According to PET-OMat-S (machine-learned potential), the (100) face of CoRhSrAs₂ [I4̄m2] (7.8 Å thick film) has a surface energy per unit area of 0.8 J m-2.
At the HSE06 level, a substitutional zinc impurity at the aluminum site (site 4 of 5) in Al₇AgLa₂ [P4mm] (1/28 substitution) shows a substitutional energy of -0.2 eV.
At the LDA level, the (100) face of BiInMg₂ [Pmmn] (10.5 Å thick film) (remark: doubtful: the cell's symmetry or starting geometry may have kept it from a lower structure) shows a D(E) averaged from about 0.2 eV below to about 0.2 eV above EF of 0.409 states/eV per atom.
At the AM05 level, the (100) surface of LaZr2Ga2 [I4/mmm] (8.5 Å film) (remark: doubtful: it includes the strain energy of another functional's geometry) shows a surface energy per unit area of 1.6 J m-2.